Simulation summary

Formula & Space group & System & Functional & Valence band maximum below the vacuum level [eV] \\
\hline
orthorhombic As$_{2}$S$_{9}$ & C222$_{1}$, #20 & (010) facet & r2SCAN+rVV10 & 6.02 \\
orthorhombic Ta$_{3}$O$_{7}$Br & Cmcm, #63 & (010) facet & r²SCAN & 7.54 \\